| compound | case | method | remark | result |
|---|---|---|---|---|
| amorphous indium zinc oxide with an atomic In:Zn ratio of 2:1 | O atom (bonded to 3 In; 2.80 Å from the defect) at an O vacancy with one H 2.7 Å away (charge -1; as H on metal; the missing O was bonded to 3 In and 1 Zn; the metals nearest to the vacant site are In at 1.5 Å, In at 2.1 Å, Zn at 2.2 Å, In at 2.4 Å and In at 3.7 Å) | LAK on r2SCAN geometries | such values missed their lab check; a learned potential made the glass; it may ionize in a larger cell; metals trap two of the electrons, and in HSE06 such forms are almost never as stable as charge +1 | C_Q(¹⁷O) 3.71 MHz |
| a-InGaZnO (In:Ga:Zn = 1:3:6) | O atom (bonded to 1 In and 2 Zn; to 1 In and 3 Zn without the defect; 3.42 Å from the defect) at an O vacancy with one H 2.4 Å away (charge -1; as H on metal; the missing O was bonded to 2 In, 1 Ga and 1 Zn; the metals nearest to the vacant site are In at 1.7 Å, Ga at 1.9 Å, Zn at 2.3 Å, In at 2.6 Å and Zn at 3.4 Å) | HSE06 on r2SCAN geometries | such values missed their lab check; a learned potential made the glass; it may ionize in a larger cell; metals trap two of the electrons, and in HSE06 such forms are almost never as stable as charge +1 | C_Q(¹⁷O) 4.95 MHz |
| amorphous indium zinc oxide with an atomic In:Zn ratio of 5:1 | O atom (bonded to 3 In and 1 Zn; 2.72 Å from the defect) at an O vacancy holding two H (charge 0; as two H on metals; the missing O was bonded to 2 In and 1 Zn; nearest metals Zn at 2.0 Å, In at 2.2 Å, In at 2.5 Å, Zn at 2.7 Å and In at 3.5 Å) | LAK on r2SCAN geometries | such values missed their lab check; a learned potential made the glass; includes a lasting rearrangement of the glass | C_Q(¹⁷O) 1.94 MHz |
| amorphous In-Ga-Zn oxide (In:Ga:Zn = 2:1:3) | O atom (neighbours In at 2.06 Å (which has 6 O), In at 2.09 Å (6 O), In at 2.16 Å (6 O); 3.84 Å from the defect) at an O vacancy holding one H (charge -1; as H on metal; the missing O was bonded to 1 In and 3 Zn; nearest metals In at 1.6 Å, Zn at 2.0 Å, Zn at 2.0 Å, Zn at 2.2 Å and Zn at 3.1 Å) | r²SCAN | such values missed their lab check; a learned potential made the glass; it may ionize in a larger cell; metals trap two of the electrons, and in HSE06 such forms are almost never as stable as charge +1 | C_Q(¹⁷O) 3.96 MHz; asymmetry parameter η of the electric field gradient tensor 0.84 |
| amorphous indium gallium oxide with an atomic In:Ga ratio of 2:1 | O atom (bonded to 3 In and 1 Ga at 1.83 to 2.45 Å), pristine, quenched model 7 | LAK on r2SCAN geometries | such values missed their lab check; a learned potential made the glass | C_Q(¹⁷O) 2.59 MHz |
| amorphous indium zinc oxide with an atomic In:Zn ratio of 1:5 | O atom (bonded to 2 In and 1 Zn; to 3 In and 1 Zn without the defect; 2.39 Å from the defect) at an O vacancy (charge +2; the missing O was bonded to 3 In and 1 Zn; nearest metals In at 2.3 Å, In at 2.4 Å, In at 2.7 Å, Zn at 2.8 Å and Zn at 3.2 Å) | r²SCAN | such values missed their lab check; a learned potential made the glass | C_Q(¹⁷O) 6.60 MHz; asymmetry parameter η of the electric field gradient tensor 0.11 |
| amorphous gallium zinc oxide with an atomic Ga:Zn ratio of 1:5 | O atom (neighbours Ga at 1.81 Å (which has 4 O), Zn at 1.95 Å (4 O), Zn at 1.95 Å (4 O); 3.18 Å from the defect) at an O vacancy holding one H (charge +1; as H on metal; the missing O was bonded to 1 Ga and 3 Zn; nearest metals Zn at 1.7 Å, Zn at 2.1 Å, Zn at 2.2 Å, Ga at 3.0 Å and Zn at 3.4 Å) | r²SCAN | such values missed their lab check; a learned potential made the glass; the sign means little, as η is near 1 | C_Q(¹⁷O) -5.42 MHz; asymmetry parameter η of the electric field gradient tensor 0.99 |
| amorphous In-Ga-Zn oxide (In:Ga:Zn = 3:1:2) | O atom (bonded to 2 In, 1 Ga and 1 Zn; 3.14 Å from the defect) at interstitial H (charge -1; as a hydroxyl; nearest metals Zn at 2.4 Å, Zn at 2.5 Å, Ga at 2.9 Å, Ga at 3.2 Å and In at 3.3 Å) | HSE06 on r2SCAN geometries | such values missed their lab check; a learned potential made the glass; it may ionize in a larger cell; metals trap two of the electrons, and in HSE06 such forms are almost never as stable as charge +1; includes a lasting rearrangement of the glass | C_Q(¹⁷O) -2.60 MHz |
| a-InGaZnO (In:Ga:Zn = 1:1:4) | O atom (bonded to 1 In, 1 Ga and 1 Zn; 2.64 Å from the defect) at an O vacancy holding two H (charge 0; as two H on metals; the missing O was bonded to 2 In and 2 Zn; nearest metals In at 2.0 Å, Zn at 2.1 Å, Zn at 2.2 Å, In at 2.9 Å and Ga at 3.1 Å) | HSE06 on r2SCAN geometries | such values missed their lab check; a learned potential made the glass | C_Q(¹⁷O) 5.15 MHz |
| a-InGaZnO (In:Ga:Zn = 4:1:1) | O atom (bonded to 1 In, 2 Ga and 1 Zn; 3.05 Å from the defect) at an O vacancy with one H 3.5 Å away (charge -1; as H on metal; the missing O was bonded to 2 In and 1 Ga; the metals nearest to the vacant site are In at 1.7 Å, In at 1.8 Å, In at 2.1 Å, In at 3.0 Å and In at 3.6 Å) | HSE06 on r2SCAN geometries | such values missed their lab check; a learned potential made the glass; it may ionize in a larger cell; metals trap two of the electrons, and in HSE06 such forms are almost never as stable as charge +1 | C_Q(¹⁷O) 4.81 MHz |
| amorphous indium gallium oxide with an atomic In:Ga ratio of 1:2 | O atom (bonded to 1 In and 2 Ga; 3.90 Å from the defect) at interstitial H (charge -1; as H on metal; nearest metals Ga at 1.6 Å, In at 2.5 Å, Ga at 2.7 Å, Ga at 2.8 Å and In at 3.5 Å) | HSE06 on r2SCAN geometries | such values missed their lab check; a learned potential made the glass; usually not the lowest form at this charge; includes a lasting rearrangement of the glass | C_Q(¹⁷O) 3.83 MHz |
| amorphous In-Ga-Zn oxide (In:Ga:Zn = 3:2:1) | O atom (bonded to 1 In, 2 Ga and 1 Zn; 3.28 Å from the defect) at an O vacancy (charge 0; the missing O was bonded to 2 In, 1 Ga and 1 Zn; nearest metals Ga at 1.5 Å, In at 2.1 Å, In at 2.6 Å, Zn at 2.9 Å and Zn at 3.0 Å) | r²SCAN | such values missed their lab check; a learned potential made the glass | C_Q(¹⁷O) 1.64 MHz; asymmetry parameter η of the electric field gradient tensor 0.78 |
| amorphous indium zinc oxide with an atomic In:Zn ratio of 1:3 | O atom (neighbours Zn at 1.85 Å (which has 3 O), Zn at 1.89 Å (4 O), Zn at 1.89 Å (4 O); 3.74 Å from the defect) at an O vacancy (charge 0; the missing O was bonded to 1 In and 3 Zn; nearest metals Zn at 1.8 Å, Zn at 1.9 Å, In at 2.2 Å, Zn at 2.8 Å and Zn at 3.4 Å) | HSE06 on r2SCAN geometries | such values missed their lab check; a learned potential made the glass | C_Q(¹⁷O) 3.57 MHz; asymmetry parameter η of the electric field gradient tensor 0.69 |
| a-InGaZnO (In:Ga:Zn = 1:2:1) | O atom (bonded to 2 In and 2 Ga; 2.39 Å from the defect) at an O vacancy with one H 3.5 Å away (charge -1; as H on metal; the missing O was bonded to 1 In and 2 Ga; the metals nearest to the vacant site are In at 1.5 Å, Ga at 1.7 Å, In at 2.6 Å, Ga at 2.9 Å and Ga at 3.2 Å) | HSE06 on r2SCAN geometries | such values missed their lab check; a learned potential made the glass; metals trap two of the electrons, and in HSE06 such forms are almost never as stable as charge +1 | C_Q(¹⁷O) 3.00 MHz |
| a-InGaZnO (In:Ga:Zn = 2:3:1) | O atom (neighbours Ga at 1.89 Å (which has 5 O), In at 2.12 Å (5 O), In at 2.34 Å (6 O), In at 2.42 Å (4 O); 2.52 Å from the defect) at an O vacancy (charge 0; the missing O was bonded to 2 In, 1 Ga and 1 Zn; nearest metals In at 1.9 Å, Ga at 2.2 Å, Zn at 2.4 Å, In at 2.8 Å and Ga at 3.5 Å) | r²SCAN | such values missed their lab check; a learned potential made the glass; the sign means little, as η is near 1 | C_Q(¹⁷O) 2.73 MHz; asymmetry parameter η of the electric field gradient tensor 0.98 |
| a-InGaZnO (In:Ga:Zn = 3:1:1) | O atom (bonded to 4 In; 3.53 Å from the defect) at interstitial H (charge +1; as a hydroxyl; nearest metals In at 2.5 Å, Ga at 2.6 Å, In at 2.7 Å, In at 2.7 Å and In at 2.7 Å) | HSE06 on r2SCAN geometries | such values missed their lab check; a learned potential made the glass | C_Q(¹⁷O) -3.01 MHz |
| amorphous InGaZnO4 of low density (5.53 g/cm³) | O atom (bonded to 2 In and 1 Zn; 3.45 Å from the defect) at an O vacancy with one H 3.2 Å away (charge -1; as H on metal; the missing O was bonded to 3 In and 1 Ga; the metals nearest to the vacant site are Zn at 1.4 Å, In at 1.8 Å, In at 2.3 Å, Ga at 3.0 Å and Ga at 3.5 Å) | LAK on r2SCAN geometries | such values missed their lab check; a learned potential made the glass; metals trap two of the electrons, and in HSE06 such forms are almost never as stable as charge +1; includes a lasting rearrangement of the glass | C_Q(¹⁷O) 4.19 MHz |
| amorphous indium gallium oxide with an atomic In:Ga ratio of 1:5 | O atom (bonded to 3 Ga; 3.07 Å from the defect) at an O vacancy with two H 4.0 and 5.8 Å away (charge +2; as one H on metal and a hydroxyl; the missing O was bonded to 3 Ga; the metals nearest to the vacant site are Ga at 2.1 Å, Ga at 2.2 Å, Ga at 2.6 Å, Ga at 2.8 Å and Ga at 3.0 Å) | r²SCAN | such values missed their lab check; a learned potential made the glass; includes a lasting rearrangement of the glass | C_Q(¹⁷O) 6.32 MHz; asymmetry parameter η of the electric field gradient tensor 0.48 |
| a-InGaZnO (In:Ga:Zn = 1:4:1) | O atom (neighbours Ga at 1.86 Å (which has 4 O), Ga at 1.86 Å (4 O), Ga at 2.08 Å (5 O), Zn at 2.38 Å (4 O); 3.11 Å from the defect) at an O vacancy holding one H (charge -1; as H on metal; the missing O was bonded to 1 In, 1 Ga and 1 Zn; nearest metals Zn at 2.2 Å, Ga at 2.2 Å, In at 2.5 Å, Ga at 2.8 Å and Zn at 3.1 Å) | LAK on r2SCAN geometries | such values missed their lab check; a learned potential made the glass; it may ionize in a larger cell; metals trap two of the electrons, and in HSE06 such forms are almost never as stable as charge +1 | C_Q(¹⁷O) -2.69 MHz; asymmetry parameter η of the electric field gradient tensor 0.71 |
| a-InGaZnO (In:Ga:Zn = 10:1:1) | O atom (bonded to 3 In; 3.80 Å from the defect) at an O vacancy holding one H (charge +1; as H on metal; the missing O was bonded to 1 In, 1 Ga and 1 Zn; nearest metals Ga at 1.8 Å, Zn at 2.0 Å, In at 2.2 Å, In at 3.3 Å and In at 3.7 Å) | HSE06 on r2SCAN geometries | such values missed their lab check; a learned potential made the glass; the structure isn't a minimum in HSE06 | C_Q(¹⁷O) 4.77 MHz |
| amorphous gallium zinc oxide with an atomic Ga:Zn ratio of 2:1 | O atom (bonded to 2 Ga and 1 Zn; 3.87 Å from the defect) at interstitial H (charge -1; as a hydroxyl; nearest metals Ga at 2.5 Å, Ga at 2.7 Å, Ga at 3.1 Å, Ga at 3.3 Å and Ga at 3.3 Å) | LAK on r2SCAN geometries | such values missed their lab check; a learned potential made the glass; metals trap two of the electrons; includes a lasting rearrangement of the glass | C_Q(¹⁷O) 5.82 MHz |
| amorphous gallium zinc oxide with an atomic Ga:Zn ratio of 1:1 | O atom (bonded to 2 Ga and 1 Zn; 3.54 Å from the defect) at an O vacancy with one H 2.5 Å away (charge -1; as H on metal; the missing O was bonded to 1 Ga and 2 Zn; the metals nearest to the vacant site are Ga at 1.6 Å, Zn at 1.7 Å, Zn at 2.2 Å, Ga at 2.9 Å and Ga at 3.3 Å) | LAK on r2SCAN geometries | such values missed their lab check; a learned potential made the glass; metals trap two of the electrons | C_Q(¹⁷O) 3.69 MHz |
| amorphous Ga-Zn oxide (Ga:Zn = 5:1) | O atom (bonded to 1 Ga and 2 Zn at 1.81 to 1.95 Å), defect-free, quenched sample 4 | r2SCAN with semicore states | such values missed their lab check; a learned potential made the glass | C_Q(¹⁷O) 5.19 MHz |
| a-InGaZnO (In:Ga:Zn = 2:1:1) | O atom (bonded to 1 In, 1 Ga and 1 Zn; 2.49 Å from the defect) at an O vacancy with one H 2.1 Å away (charge -1; as H on metal; the missing O was bonded to 2 In and 1 Ga; the metals nearest to the vacant site are Ga at 1.5 Å, In at 1.7 Å, In at 2.3 Å, Ga at 3.8 Å and In at 3.9 Å) | LAK on r2SCAN geometries | such values missed their lab check; a learned potential made the glass; metals trap two of the electrons, and in HSE06 such forms are almost never as stable as charge +1 | C_Q(¹⁷O) 5.62 MHz |